DFT results

Within MACE-MPA-0 (machine-learned potential), Ti4TaNbMoAl9 in Pmmm is found to have a shear modulus (Hill average) of 61.15 GPa, a Young's modulus (Hill average) of 161.6 GPa, a highest zone-centre vibration of the computed cell of 324.6 cm⁻¹ and an energy of mixing from Ti4TaNb2Al9 and Ti4TaMo2Al9 in the Pmmm structure of -8.030 meV/atom.